1. CuN₃Zr₂ [R3̄m]: a learned potential, quasi-harmonic to first order, on a structure that the potential relaxed and DFT didn't orientationally averaged coefficient of linear thermal expansion α at room temperature from a machine-learned interatomic potential 3.4 ×10⁻⁶ K⁻¹, MLIP-predicted mean CLTE, 300 K to 1000 K 4.6 ×10⁻⁶ K⁻¹, average Grüneisen parameter at room temperature from a machine-learning potential 0.85, thermal pressure coefficient at room temperature from a machine-learning potential 2.03 MPa/K, α_a(300 K) from a machine-learned interatomic potential 4.8 ×10⁻⁶ K⁻¹, coefficient of thermal expansion in the b direction at room temperature calculated with a machine learning interatomic potential 4.8 ×10⁻⁶ K⁻¹
2. olivine-type Al₂BeO₄: a learned potential, quasi-harmonic to first order, on a structure that the potential relaxed and DFT didn't orientationally averaged coefficient of linear thermal expansion α at room temperature from a machine-learned interatomic potential 5.3 ×10⁻⁶ K⁻¹, MLIP-predicted mean CLTE, 300 K to 1000 K 7.6 ×10⁻⁶ K⁻¹, average Grüneisen parameter at room temperature from a machine-learning potential 1.23, thermal pressure coefficient at room temperature from a machine-learning potential 3.72 MPa/K, α_a(300 K) from a machine-learned interatomic potential 5.6 ×10⁻⁶ K⁻¹, coefficient of thermal expansion in the b direction at room temperature calculated with a machine learning interatomic potential 5.6 ×10⁻⁶ K⁻¹; vs expt.: linear thermal expansion coefficient 6 10⁻⁶/K (chrysoberyl, principal axis 1), Grüneisen parameter 1.272 (olivine, 298 K, ultrasonic pulse)
3. Ge5Si3O16 [Cmmm]: a learned potential, quasi-harmonic to first order, on a structure that the potential relaxed and DFT didn't orientationally averaged coefficient of linear thermal expansion α at room temperature from a machine-learned interatomic potential 4.3 ×10⁻⁶ K⁻¹, MLIP-predicted mean CLTE, 300 K to 1000 K 6.0 ×10⁻⁶ K⁻¹, average Grüneisen parameter at room temperature from a machine-learning potential 1.17, thermal pressure coefficient at room temperature from a machine-learning potential 3.49 MPa/K, α_a(300 K) from a machine-learned interatomic potential 5.7 ×10⁻⁶ K⁻¹, coefficient of thermal expansion in the b direction at room temperature calculated with a machine learning interatomic potential 5.2 ×10⁻⁶ K⁻¹
4. orthorhombic BeSiN2 [Pna21]: a learned potential, quasi-harmonic to first order, on a structure that the potential relaxed and DFT didn't orientationally averaged coefficient of linear thermal expansion α at room temperature from a machine-learned interatomic potential 3.2 ×10⁻⁶ K⁻¹, MLIP-predicted mean CLTE, 300 K to 1000 K 5.6 ×10⁻⁶ K⁻¹, average Grüneisen parameter at room temperature from a machine-learning potential 0.89, thermal pressure coefficient at room temperature from a machine-learning potential 2.23 MPa/K, α_a(300 K) from a machine-learned interatomic potential 3.2 ×10⁻⁶ K⁻¹, coefficient of thermal expansion in the b direction at room temperature calculated with a machine learning interatomic potential 3.5 ×10⁻⁶ K⁻¹